Calculated properties

triclinic C9H11N3O3S2 (P-1, triclinic) / r2SCAN+rVV10 / electron occupation of the 2p subshell per carbon atom 2.8 / centroid of the occupied C 2p PDOS (E_VBM = 0) -4.97 eV / electron occupation of the 1s subshell per hydrogen atom 0.6 / centroid of the occupied H 1s PDOS (E_VBM = 0) -5.85 eV / electron occupation of the 2p subshell per oxygen atom 4.8 / centroid of the occupied O 2p PDOS (E_VBM = 0) -3.46 eV
hexagonal BaPtAg (P-6m2, hexagonal) / r2SCAN meta-GGA / elastic modulus c11 101 GPa / elastic modulus c12 75.2 GPa / elastic modulus c13 32.2 GPa / elastic modulus c33 65.0 GPa / elastic modulus c44 20.0 GPa
hexagonal Sc5Si3 (P63/mcm, hexagonal) / r2SCAN meta-GGA / compression modulus 92 GPa
Sc4CoAl3 (P4/mmm) / r2SCAN meta-GGA / volume dependence of the magnetic moment, ∂ln m/∂ln V 1.11 / bulk modulus −V(∂P/∂V) 84.1 GPa
monoclinic YFeSi2 (P21/m, monoclinic) / r2SCAN meta-GGA (remark: metallic, and in good metals electrons carry most of the heat) / Pugh's ratio B/G 1.36 / longitudinal wave speed cL 6.31 km/s / shear-wave speed cs 3.84 km/s / average acoustic velocity 4.24 km/s / Debye temperature 498 K / minimum lattice thermal conductivity κ_min 1.2 W/m-K
Pa8ZrS17 (C2/m) / r2SCAN meta-GGA / volume magnetization μ0M 0.20 T / spin polarization of the density of states at the Fermi level 100 %
orthorhombic BaPtAuAl5 (Imm2, orthorhombic) / r2SCAN meta-GGA / compression modulus 81 GPa
CaH2Br2 (P-1) / r2SCAN meta-GGA / electron band mass 2.30 m_0
tetragonal MgInAl2 (P4mm, tetragonal) / r2SCAN meta-GGA / color coordinate L* 96 / redness (a*) 0.00 / CIELAB b* -1 / CIELAB chroma 1
cubic Ca3Pt4Al4 (I-43m, cubic) / r2SCAN meta-GGA / ⟨q_Bader⟩(Ca) 1.44 e / ⟨q_Bader⟩(Pt) -2.92 e / ⟨q_Bader⟩(Al) 1.84 e
tetragonal W5Sb4 (I4/m, tetragonal) / r2SCAN meta-GGA / enthalpy of formation 0.38 eV/atom
Ca3Pd4P4 (Immm) / r2SCAN meta-GGA / interband imaginary permittivity ε″ at 3 eV 7.3 / interband imaginary permittivity ε″ at 5 eV 6.3
tetragonal PrBiCu2O2S2 (P4mm, tetragonal) / r2SCAN meta-GGA / electric field gradient Vzz at Bi -17.6 ×10²¹ V/m² / η of the EFG at Bi 0.00 / magnitude of CQ(Bi) 179 MHz / max. NQR freq. (Bi) 29.9 MHz / electric field gradient Vzz at Cu -2.28 ×10²¹ V/m² / η of the EFG at Cu 0.30
tetragonal LiNiCoF6 (P42nm, tetragonal) / HSE06 hybrid DFT / magnitude of the largest Co magnetic moment within atomic spheres 3.20 μ_B / magnitude of the largest Ni magnetic moment within atomic spheres 1.74 μ_B / magnitude of the largest F magnetic moment within atomic spheres 0.12 μ_B
tetragonal Tl2SeI2Br4 (I4/m, tetragonal) / r2SCAN+rVV10 shifted to the HSE06 gap / calculated optical absorption onset relative to Eg 0.28 eV / direct absorption edge (α = 10 μm⁻¹) 2.48 eV / α_dir(589 nm) 0.00 per μm / limiting efficiency of a 0.5-micrometre-thick solar cell based on the direct absorption spectrum 13.9 %
BaCaLaBiO6 (P-1) / r2SCAN meta-GGA / conduction-band density-of-states effective mass 0.67 m_0 / effective density of states for electrons at room temperature 1.4e+19 cm⁻³ / ΔE to next CB 0.08 eV / mh 2.6 m_0 / m*_DOS,h 3.4 m_0 / effective DOS Nv (T = 300 K) 1.6e+20 cm⁻³
monoclinic VAs2O7 (P21, monoclinic) / r2SCAN+U / mean Bader atomic volume of vanadium 6.8 Å³ / mean Bader atomic volume of arsenic 7.7 Å³ / mean Bader atomic volume of oxygen 15.8 Å³
tetragonal Ti2Mn2Co2GeSi (P-4m2, tetragonal) / r2SCAN meta-GGA / elastic modulus c11 421 GPa / elastic modulus c12 136 GPa / elastic modulus c13 134 GPa / elastic modulus c33 422 GPa / elastic modulus c44 143 GPa / elastic modulus c66 146 GPa
rhombohedral Ca3Pt6SiB2 (R-3m, rhombohedral) / r2SCAN meta-GGA / density of states at the Fermi energy including spin-orbit interaction 0.32 per eV per atom / SOC-corrected cohesive energy 5.39 eV/atom
Ba3SrMo2O9 (P-3m1) / r2SCAN+U / E_above_hull 35 meV/atom / mass per unit volume 6.05 g/cm3
trigonal Na2Sn(PO4)2 (P-3, trigonal) / r2SCAN meta-GGA / electron occupation of the 5s subshell per tin atom 0.6 / centroid of the occupied Sn 5s PDOS (E_VBM = 0) -7.98 eV / electron occupation of the 5p subshell per tin atom 0.9 / centroid of the occupied Sn 5p PDOS (E_VBM = 0) -5.57 eV / electron occupation of the 3p subshell per phosphorus atom 1.1 / centroid of the occupied P 3p PDOS (E_VBM = 0) -4.77 eV
monoclinic K2SnSeS (P21/m, monoclinic) / r2SCAN+rVV10 / enthalpy of formation -1.03 eV/atom
AuCu3-type LaBi3 / r2SCAN+rVV10 / volume-specific absorption cross-section σ_abs/V of a small sphere in H₂O (400–700 nm) 12 μm²/μm³ / volume-specific absorption cross-section σ_abs/V of a small sphere in H₂O (700–1350 nm) 3.5 μm²/μm³
cubic Ti3CuC (Pm-3m, cubic) / r2SCAN meta-GGA / bare conduction-electron plasma energy Ep 2.88 eV / lowest plasmon energy ħω_pl 15.40 eV / opaque-surface solar absorptance α_sol 49 % / luminous transmittance T_lum for a 10 nm thin film 18 % / interband ε2 averaged over 800–2500 nm 19